Task: estimate the transition-state theory on RPBE result for B_1 on Fe(100) (remark: the same calculation in r2SCAN+rVV10 missed its lab check on barriers).
Answer: rate per path of hopping in the easiest direction (25 °C) 1e-09 s⁻¹, rate per path of hopping in the easiest direction (100 °C) 2.9e-05 s⁻¹, rate per path of hopping in the easiest direction (250 °C) 3.5 s⁻¹ and rate per path of hopping in the easiest direction (400 °C) 2400 s⁻¹

Task: estimate the transition-state theory on RPBE with r2SCAN+rVV10's prefactor result for one Ni adatom on strained Al(111) (εxx = εyy = +1.5%) (remark: not checked against measurements; only a scale, as the barrier is under 3 kT).
Answer: rate per path of hopping in the easiest direction (100 °C) 2.3e+11 s⁻¹, rate per path of hopping in the easiest direction (250 °C) 5e+11 s⁻¹ and rate per path of hopping in the easiest direction (400 °C) 7.6e+11 s⁻¹

Task: estimate the transition-state theory on rev-vdW-DF2 with r2SCAN+rVV10's prefactor result for a single F atom adsorbed on monolayer 1T-PtS2 (remark: the same calculation in r2SCAN+rVV10 missed its lab check on barriers).
Answer: rate per path of hopping in the easiest direction (25 °C) 33000 s⁻¹, rate per path of hopping in the easiest direction (100 °C) 1.6e+06 s⁻¹, rate per path of hopping in the easiest direction (250 °C) 1.4e+08 s⁻¹ and rate per path of hopping in the easiest direction (400 °C) 1.7e+09 s⁻¹

Task: estimate the transition-state theory on PBEsol with r2SCAN+rVV10's prefactor result for Fe_1 on Ir(111) (remark: the same calculation in r2SCAN+rVV10 missed its lab check on barriers).
Answer: rate per path of hopping in the easiest direction (25 °C) 5.8e+07 s⁻¹, rate per path of hopping in the easiest direction (100 °C) 5.1e+08 s⁻¹, rate per path of hopping in the easiest direction (250 °C) 6.2e+09 s⁻¹ and rate per path of hopping in the easiest direction (400 °C) 2.5e+10 s⁻¹

Q: What does transition-state theory on PBEsol with r2SCAN+rVV10's prefactor give for a single C adatom on Nb(100) (remark: the same calculation in r2SCAN+rVV10 missed its lab check on barriers)?
A: The rate per path of hopping in the easiest direction (25 °C) is 2.7e-20 s⁻¹, the rate per path of hopping in the easiest direction (100 °C) is 9.9e-14 s⁻¹, the rate per path of hopping in the easiest direction (250 °C) is 3.1e-06 s⁻¹ and the rate per path of hopping in the easiest direction (400 °C) is 0.044 s⁻¹.

Task: estimate the transition-state theory on rev-vdW-DF2 with r2SCAN+rVV10's prefactor result for a single Mg adatom on TiN(111), with a full layer of O in the places of the next N (remark: the same calculation in r2SCAN+rVV10 missed its lab check on barriers; an idealized termination).
Answer: rate per path of hopping in the easiest direction (25 °C) 800 s⁻¹, rate per path of hopping in the easiest direction (100 °C) 90000 s⁻¹, rate per path of hopping in the easiest direction (250 °C) 2e+07 s⁻¹ and rate per path of hopping in the easiest direction (400 °C) 3.9e+08 s⁻¹

Q: What does transition-state theory on r2SCAN+rVV10 give for H_1 on Pt(100) (remark: this method missed its lab check on barriers)?
A: The rate per path of hopping in the easiest direction (25 °C) is 7.3e+09 s⁻¹, the rate per path of hopping in the easiest direction (100 °C) is 3.8e+10 s⁻¹, the rate per path of hopping in the easiest direction (250 °C) is 2.6e+11 s⁻¹ and the rate per path of hopping in the easiest direction (400 °C) is 7.8e+11 s⁻¹.

Task: estimate the transition-state theory on RPBE with r2SCAN+rVV10's prefactor result for B_1 on Au(111) (remark: the same calculation in r2SCAN+rVV10 missed its lab check on barriers; only a scale, as the barrier is under 3 kT).
Answer: rate per path of hopping in the easiest direction (100 °C) 1.2e+12 s⁻¹, rate per path of hopping in the easiest direction (250 °C) 2.6e+12 s⁻¹ and rate per path of hopping in the easiest direction (400 °C) 4e+12 s⁻¹

Task: estimate the transition-state theory on RPBE result for Cr_1 on Ni(111) (remark: the same calculation in r2SCAN+rVV10 missed its lab check on barriers; only a scale, as the barrier is under 3 kT).
Answer: rate per path of hopping in the easiest direction (25 °C) 3.7e+11 s⁻¹, rate per path of hopping in the easiest direction (100 °C) 4.9e+11 s⁻¹, rate per path of hopping in the easiest direction (250 °C) 6.8e+11 s⁻¹ and rate per path of hopping in the easiest direction (400 °C) 8.1e+11 s⁻¹

Q: What does transition-state theory on r2SCAN+rVV10 give for an isolated W atom on a WS2 monolayer under 1.5% in-plane biaxial tensile strain (remark: this method missed its lab check on barriers; the adatom is metastable, as it's lower once it enters or rearranges the surface)?
A: The rate per path of hopping in the easiest direction (25 °C) is 980000 s⁻¹, the rate per path of hopping in the easiest direction (100 °C) is 2.2e+07 s⁻¹, the rate per path of hopping in the easiest direction (250 °C) is 7.8e+08 s⁻¹ and the rate per path of hopping in the easiest direction (400 °C) is 5.6e+09 s⁻¹.

Q: What does transition-state theory on PBEsol give for B_1 on Pd(111) (remark: the same calculation in r2SCAN+rVV10 missed its lab check on barriers)?
A: The rate per path of hopping in the easiest direction (25 °C) is 2.9e+06 s⁻¹, the rate per path of hopping in the easiest direction (100 °C) is 6.2e+07 s⁻¹, the rate per path of hopping in the easiest direction (250 °C) is 2e+09 s⁻¹ and the rate per path of hopping in the easiest direction (400 °C) is 1.4e+10 s⁻¹.

Task: estimate the transition-state theory on RPBE with r2SCAN+rVV10's prefactor result for Ag_1 on Mo(211) (remark: the same calculation in r2SCAN+rVV10 missed its lab check on barriers).
Answer: rate per path of hopping in the easiest direction (25 °C) 1.6e+09 s⁻¹, rate per path of hopping in the easiest direction (100 °C) 5.9e+09 s⁻¹ and rate per path of hopping in the easiest direction (250 °C) 2.7e+10 s⁻¹

Q: What does transition-state theory on RPBE give for one Au adatom on strained Co(0001) (εxx = εyy = +1.5%) (remark: not checked against measurements; only a scale, as the barrier is under 3 kT)?
A: The rate per path of hopping in the easiest direction (100 °C) is 8.3e+10 s⁻¹, the rate per path of hopping in the easiest direction (250 °C) is 1.7e+11 s⁻¹ and the rate per path of hopping in the easiest direction (400 °C) is 2.5e+11 s⁻¹.

Q: What does transition-state theory on rev-vdW-DF2 with r2SCAN+rVV10's prefactor give for a single Cr adatom on monolayer 1T-PtSe2 (remark: the same calculation in r2SCAN+rVV10 missed its lab check on barriers; a closer site of lower spin may have been missed)?
A: The rate per path of hopping in the easiest direction (25 °C) is 8.5e+07 s⁻¹, the rate per path of hopping in the easiest direction (100 °C) is 7.2e+08 s⁻¹, the rate per path of hopping in the easiest direction (250 °C) is 8.3e+09 s⁻¹ and the rate per path of hopping in the easiest direction (400 °C) is 3.2e+10 s⁻¹.

Task: estimate the transition-state theory on HSE06//r2SCAN+rVV10 with r2SCAN+rVV10's prefactor result for a single Rh adatom on one-layer MoSe2 (remark: the same calculation in r2SCAN+rVV10 missed its lab check on barriers).
Answer: rate per path of hopping in the easiest direction (25 °C) 63 s⁻¹, rate per path of hopping in the easiest direction (100 °C) 11000 s⁻¹, rate per path of hopping in the easiest direction (250 °C) 4e+06 s⁻¹ and rate per path of hopping in the easiest direction (400 °C) 1e+08 s⁻¹

Task: estimate the transition-state theory on r2SCAN+rVV10 result for Pb_1 on Rh(100) (remark: this method missed its lab check on barriers; the program warned about an electronic state).
Answer: rate per path of hopping in the easiest direction (25 °C) 800 s⁻¹, rate per path of hopping in the easiest direction (100 °C) 59000 s⁻¹, rate per path of hopping in the easiest direction (250 °C) 8e+06 s⁻¹ and rate per path of hopping in the easiest direction (400 °C) 1.2e+08 s⁻¹

Q: What does transition-state theory on rev-vdW-DF2 with r2SCAN+rVV10's prefactor give for a single Nb adatom on one-layer MoTe2 (remark: the same calculation in r2SCAN+rVV10 missed its lab check on barriers; a closer site of lower spin may have been missed; the adatom is metastable, as it's lower once it enters or rearranges the surface)?
A: The rate per path of hopping in the easiest direction (25 °C) is 2100 s⁻¹, the rate per path of hopping in the easiest direction (100 °C) is 170000 s⁻¹, the rate per path of hopping in the easiest direction (250 °C) is 2.7e+07 s⁻¹ and the rate per path of hopping in the easiest direction (400 °C) is 4.3e+08 s⁻¹.

Task: estimate the transition-state theory on r2SCAN+rVV10 result for one adsorbed Co atom on a (111)-oriented Ag substrate compressed by 3% along both in-plane directions (remark: not checked against measurements; only a scale, as the barrier is under 3 kT).
Answer: rate per path of hopping in the easiest direction (25 °C) 4.3e+11 s⁻¹, rate per path of hopping in the easiest direction (100 °C) 5.9e+11 s⁻¹, rate per path of hopping in the easiest direction (250 °C) 8.3e+11 s⁻¹ and rate per path of hopping in the easiest direction (400 °C) 1e+12 s⁻¹

Q: What does transition-state theory on HSE06//r2SCAN+rVV10 with r2SCAN+rVV10's prefactor give for an isolated Mn atom on a MoS2 monolayer under 3% in-plane biaxial tensile strain (remark: the same calculation in r2SCAN+rVV10 missed its lab check on barriers; the program warned about an electronic state; may depend on the cell and k-mesh; assumes that the spin changes freely along the path; functionals disagree on its spin)?
A: The rate per path of hopping in the easiest direction (25 °C) is 8.2e+08 s⁻¹, the rate per path of hopping in the easiest direction (100 °C) is 4.2e+09 s⁻¹, the rate per path of hopping in the easiest direction (250 °C) is 2.7e+10 s⁻¹ and the rate per path of hopping in the easiest direction (400 °C) is 7.8e+10 s⁻¹.

Task: estimate the transition-state theory on rev-vdW-DF2 with r2SCAN+rVV10's prefactor result for Al adatom on bare WC(0001), W-terminated (remark: the same calculation in r2SCAN+rVV10 missed its lab check on barriers).
Answer: rate per path of hopping in the easiest direction (25 °C) 1.1e+10 s⁻¹, rate per path of hopping in the easiest direction (100 °C) 3.4e+10 s⁻¹ and rate per path of hopping in the easiest direction (250 °C) 1.3e+11 s⁻¹

Q: What does transition-state theory on r2SCAN+rVV10 give for a V monomer on W(100) (remark: this method missed its lab check on barriers; the program warned about an electronic state; the slab's magnetism may be an artefact)?
A: The rate per path of hopping in the easiest direction (25 °C) is 8e-08 s⁻¹, the rate per path of hopping in the easiest direction (100 °C) is 0.00084 s⁻¹, the rate per path of hopping in the easiest direction (250 °C) is 32 s⁻¹ and the rate per path of hopping in the easiest direction (400 °C) is 11000 s⁻¹.

Task: estimate the transition-state theory on HSE06//r2SCAN+rVV10 with r2SCAN+rVV10's prefactor result for a single Pb atom adsorbed on monolayer 1T-ZrS2 (remark: the same calculation in r2SCAN+rVV10 missed its lab check on barriers; the program warned about an electronic state; may depend on the cell and k-mesh).
Answer: rate per path of hopping in the easiest direction (25 °C) 200000 s⁻¹, rate per path of hopping in the easiest direction (100 °C) 5e+06 s⁻¹, rate per path of hopping in the easiest direction (250 °C) 1.9e+08 s⁻¹ and rate per path of hopping in the easiest direction (400 °C) 1.5e+09 s⁻¹

Q: What does transition-state theory on RPBE with r2SCAN+rVV10's prefactor give for a single Ag adatom on Mg(0001) (remark: the same calculation in r2SCAN+rVV10 missed its lab check on barriers; only a scale, as the barrier is under 3 kT)?
A: The rate per path of hopping in the easiest direction (25 °C) is 3.4e+11 s⁻¹, the rate per path of hopping in the easiest direction (100 °C) is 4.5e+11 s⁻¹, the rate per path of hopping in the easiest direction (250 °C) is 6.1e+11 s⁻¹ and the rate per path of hopping in the easiest direction (400 °C) is 7.3e+11 s⁻¹.

Task: estimate the transition-state theory on HSE06//r2SCAN+rVV10 with r2SCAN+rVV10's prefactor result for a single In adatom on 4H-SiC(0001), with one H on each top Si atom (remark: the same calculation in r2SCAN+rVV10 missed its lab check on barriers; only a scale, as the barrier is under 3 kT).
Answer: rate per path of hopping in the easiest direction (25 °C) 5.3e+11 s⁻¹, rate per path of hopping in the easiest direction (100 °C) 5.6e+11 s⁻¹, rate per path of hopping in the easiest direction (250 °C) 6e+11 s⁻¹ and rate per path of hopping in the easiest direction (400 °C) 6.2e+11 s⁻¹

Q: What does transition-state theory on r2SCAN+rVV10 with PBEsol's prefactor give for Nb_1 on Ti(0001) (remark: this method missed its lab check on barriers; functionals disagree on its spin; only a scale, as the barrier is under 3 kT)?
A: The rate per path of hopping in the easiest direction (25 °C) is 8e+11 s⁻¹, the rate per path of hopping in the easiest direction (100 °C) is 1e+12 s⁻¹, the rate per path of hopping in the easiest direction (250 °C) is 1.4e+12 s⁻¹ and the rate per path of hopping in the easiest direction (400 °C) is 1.6e+12 s⁻¹.

Q: What does transition-state theory on rev-vdW-DF2 give for an isolated S adatom on the bare RuAl(110) surface (remark: the same calculation in r2SCAN+rVV10 missed its lab check on barriers)?
A: The rate per path of hopping in the easiest direction (25 °C) is 5.5 s⁻¹, the rate per path of hopping in the easiest direction (100 °C) is 1300 s⁻¹, the rate per path of hopping in the easiest direction (250 °C) is 690000 s⁻¹ and the rate per path of hopping in the easiest direction (400 °C) is 2.2e+07 s⁻¹.

Task: estimate the transition-state theory on PBEsol with r2SCAN+rVV10's prefactor result for one Ti adatom on strained Ru(0001) (εxx = εyy = +3%) (remark: not checked against measurements).
Answer: rate per path of hopping in the easiest direction (25 °C) 3e+06 s⁻¹, rate per path of hopping in the easiest direction (100 °C) 5.3e+07 s⁻¹, rate per path of hopping in the easiest direction (250 °C) 1.4e+09 s⁻¹ and rate per path of hopping in the easiest direction (400 °C) 8.9e+09 s⁻¹

Task: estimate the transition-state theory on rev-vdW-DF2 with r2SCAN+rVV10's prefactor result for a single Pd adatom on bare monoclinic HfO2(-111) (remark: the same calculation in r2SCAN+rVV10 missed its lab check on barriers).
Answer: rate per path of hopping in the easiest direction (25 °C) 2600 s⁻¹, rate per path of hopping in the easiest direction (100 °C) 180000 s⁻¹, rate per path of hopping in the easiest direction (250 °C) 2.2e+07 s⁻¹ and rate per path of hopping in the easiest direction (400 °C) 3.2e+08 s⁻¹

Task: estimate the transition-state theory on r2SCAN+rVV10 with PBEsol's prefactor result for a single P adatom on Zr(0001) (remark: this method missed its lab check on barriers; the slab's magnetism may be an artefact).
Answer: rate per path of hopping in the easiest direction (25 °C) 7.2e+09 s⁻¹, rate per path of hopping in the easiest direction (100 °C) 2.8e+10 s⁻¹, rate per path of hopping in the easiest direction (250 °C) 1.3e+11 s⁻¹ and rate per path of hopping in the easiest direction (400 °C) 3.1e+11 s⁻¹

Task: estimate the transition-state theory on rev-vdW-DF2 result for a single Zn adatom on bare tetragonal W2N(001), of the β-Mo2N type (remark: the same calculation in r2SCAN+rVV10 missed its lab check on barriers; a lower route may have been missed; the surface is metastable, as it has a lower form).
Answer: rate per path of hopping in the easiest direction (25 °C) 2.8 s⁻¹, rate per path of hopping in the easiest direction (100 °C) 1100 s⁻¹, rate per path of hopping in the easiest direction (250 °C) 970000 s⁻¹ and rate per path of hopping in the easiest direction (400 °C) 4.2e+07 s⁻¹

Q: What does transition-state theory on r2SCAN+rVV10 give for an isolated Ni adatom on the bare MgO(100) surface (remark: this method missed its lab check on barriers; the search for paths was incomplete; assumes that the spin changes freely along the path)?
A: The rate per path of hopping in the easiest direction (25 °C) is 3.9e+06 s⁻¹, the rate per path of hopping in the easiest direction (100 °C) is 5.3e+07 s⁻¹, the rate per path of hopping in the easiest direction (250 °C) is 1.1e+09 s⁻¹ and the rate per path of hopping in the easiest direction (400 °C) is 5.6e+09 s⁻¹.

Q: What does transition-state theory on RPBE with r2SCAN+rVV10's prefactor give for Zn_1 on Os(0001) (remark: the same calculation in r2SCAN+rVV10 missed its lab check on barriers; only a scale, as the barrier is under 3 kT)?
A: The rate per path of hopping in the easiest direction (250 °C) is 2.2e+11 s⁻¹ and the rate per path of hopping in the easiest direction (400 °C) is 3.6e+11 s⁻¹.